{"formula": "trigonal AgF₆KPt", "sg": "P3̄1c", "xc": "r2SCAN", "field gradient Vzz (K) [×10²¹ V/m²]": 1.62, "field gradient's asymmetry (K)": 0.00, "quadrupole coupling size (K) [MHz]": 2.36, "highest NQR line (K) [MHz]": 1.18, "field gradient Vzz (Ag) [×10²¹ V/m²]": 5.97, "field gradient's asymmetry (Ag)": 0.00}